DFT results

Task: estimate the GFN1-xTB (tight binding) result for a neutral Si interstitial in SnSi3Ge4 (P-43m) (32-atom cell).
Answer: calculated gap between filled and empty levels 0.000 eV

Q: What does GGA-PBEsol give for W_Nb in Nb (1 out of 32)?
A: The lattice constant a is 3.268 Å, the mean distance from the doped site to its 8 nearest neighbours is 2.799 Å and the change in volume per atom is -0.394 %.

Q: What does LDA give for NiAg (P6̄m2)?
A: The spin polarisation near the Fermi level is -58.90 %.

Q: What does GGA-PBE give for the SnGeSeTe (010) surface (Cm) (t_film = 6.3 Å) (remark: doubtful: it includes the strain energy of another functional's geometry)?
A: The surface energy is 0.28 J/m².